First-principles data

the (10-10) surface of hexagonal (P-3m1) La2O3 (Δμ_H2O = -1.5 eV (vs. the gas-phase H2O molecule, 0 K), most stable termination identified) was studied in r²SCAN+rVV10 (remark: not checked against measurements), where its H2O coverage equals 4.2 H2O per nm².
the (100) surface of α-PbO2-type (Pbcn) GeO2 (Δμ_H2O = -1.5 eV (vs. the gas-phase H2O molecule, 0 K), most stable termination identified) was studied in r²SCAN+rVV10 (remark: not checked against measurements), where its H2O coverage equals 3.9 H2O per nm².